Crystal & System & Theory & Remark & Result \\
\hline
rutile TiO2 with 2 Ga for Ti and 1 O vacancy in 8 formula units & lowest arrangement found, (110) film clamped to the lattice of RuO2, space group P1 & PBEsol & not checked against measurements; for one orientation of the dopants & lowest Γ-point optical phonon frequency (23-atom cell, no LO-TO splitting) 75 1/cm; max. optical phonon freq. at Γ (23-atom cell, no NAC) 820 1/cm \\
rutile TiO2 with 2 Ga for Ti and 1 O vacancy in 8 formula units & lowest arrangement found, (110) film clamped to the lattice of MoO2, space group P1, the ideal rutile cell's axes a ≤ b & PBEsol on r2SCAN+rVV10 geometries & this method missed its lab check; for one orientation of the dopants & optical dielectric constant along the a axis 5.49; high-frequency dielectric constant along b 5.50; high-frequency dielectric constant along c 6.53 \\
CCHCH(O)CHCCC(ads) → CCHCH(O)CHCC(ads) + C(ads) on Ru(10-11) & - & optB88-vdW//rev-vdW-DF2 & not checked against measurements & energy change of the surface reaction, each species adsorbed on its own -0.76 eV \\
Co(CH3CH(CH3)NCHCHNC(CH3)CH3)(iPr-dad) adsorbed on Al/Co-terminated CoAl(110) & iPr-dad: 1,4-diisopropyl-1,4-diazabutadiene & optB88-vdW//rev-vdW-DF2 & the same calculation in rev-vdW-DF2 missed its lab check; the program warned about an electronic state & formation energy relative to Co(s), CH4(g), NH3(g) and H2(g) 12.27 eV \\